Calculated properties

Task: estimate the DFT-r2SCAN result for an O vacancy with added 2 F near the interface of nitrided SiO2 on the polar faces of 4H-SiC (nitrided SiO2/4H-SiC(000-1) C-face interface 2, 0.6 Å into the amorphous SiO2) (remark: one site in one model; shallow levels aren't counted; its rebonding leaves an atom further out short of a bond; its depth differs with its charge).
Answer: stable charge q for a Fermi energy at the 4H-SiC conduction-band edge -2 e